{"compound": "α-Al2O3", "space_group": "R-3c, No. 167", "system": "vacancy–Cl complex (V_Al–Cl_O), charge -1, spin 1/2, about C1 symmetry, nucleus: Al with 6 O at 1.76 to 2.08 Å, 1.95 Å from the atom with the most spin", "method": "PBEsol on HSE06 geometries", "remark": "the isotropic part lacks core polarization", "²⁷Al Fermi contact coupling A_iso [MHz]": -13.3, "²⁷Al dipolar hyperfine coupling b (A∥ = a_iso + 2b) [MHz]": 0.61}
{"compound": "wurtzite AlN", "system": "interstitial C atom (C_i), charge +1, spin 1/2, about Cs symmetry, nucleus: Al with 4 N at 1.84 to 1.91 Å, 1.91 Å from the atom with the most spin", "method": "PBEsol on HSE06 geometries", "remark": "the isotropic part lacks core polarization", "²⁷Al Fermi contact coupling A_iso [MHz]": -6.43, "²⁷Al dipolar hyperfine coupling b (A∥ = a_iso + 2b) [MHz]": 0.72}